{"compound": "a Ge dangling bond (backed by three Ge) near the interface of GeO2 on Ge(001)", "system": "1.5 Å into the Ge from interface 2, total charge 0, reaction: Ge• + H2O → Ge-OH + H", "method": "RPBE", "remark": "one path at one site in one model; the end is hardly a minimum; not checked against measurements", "energy of the final state relative to the neutral dangling bond alone and H2O in the gas [eV]": 2.29}
{"compound": "Si dangling bond with mixed Ge/O/Si backbonding near the interface of a HfO₂/SiO₂ stack on Si₀.₇₅Ge₀.₂₅(001) pseudomorphic to Si", "system": "0.6 Å into the Si0.75Ge0.25 from interface 1, the upper (001) face of Si0.75Ge0.25 against SiO2, total charge 0, reaction: Si• + H2O → Si-OH + H", "method": "LC-ωPBE", "remark": "one path at one site in one model; the released atom ends up bonded, not free; an end point may not be fully relaxed; the path dips below its end; the products have a lower arrangement; not checked against measurements", "energy of the final state relative to the neutral dangling bond alone and H2O in the gas [eV]": -0.06}